Calculated properties

cubic ScAl in Pm-3m, Re diffusion via vacancies, begun from Re on an Sc site and an Sc vacancy, lowest pair configuration with Re relocated to an Al site by PBEsol on r²SCAN geometries (remark: the same calculation in r2SCAN missed its lab check) => activation energy of diffusion at a fixed vacancy concentration 1.21 eV
amorphous mixed oxide of indium, gallium and zinc in the atomic proportions 1:3:2, Ga atom (bonded to 4 O; 2.86 Å from the defect) at interstitial H (charge -1; as a hydroxyl; nearest metals Zn at 2.6 Å, Zn at 2.7 Å, Ga at 2.7 Å, In at 2.8 Å and Ga at 2.9 Å) by LAK on r²SCAN geometries (remark: such values missed their lab check; a learned potential made the glass; metals trap two of the electrons, and in HSE06 such forms are almost never as stable as charge +1) => quadrupole coupling C_Q of ⁷¹Ga 9.8 MHz
amorphous In-Ga oxide (In:Ga = 1:5), Ga atom (bonded to 4 O; 3.65 Å from the defect) at an O vacancy (charge +2; the missing O was bonded to 2 Ga; nearest metals Ga at 2.7 Å, Ga at 2.7 Å, Ga at 2.9 Å, Ga at 2.9 Å and Ga at 3.4 Å) by r2SCAN meta-GGA (remark: such values missed their lab check; a learned potential made the glass; includes a lasting rearrangement of the glass) => quadrupole coupling C_Q of ⁷¹Ga -11.9 MHz, field-gradient asymmetry η 0.64
Ca adatom on a free-standing 1H-WS₂ monolayer with a nearest-neighbour S divacancy in the top layer by RPBE on r²SCAN+rVV10 geometries (remark: the same calculation in r2SCAN+rVV10 missed its lab check) => energy relative to the free atom (at the transition state for passing through) 4.61 eV, energy relative to an adatom on the pristine sheet (at the transition state for passing through) 4.86 eV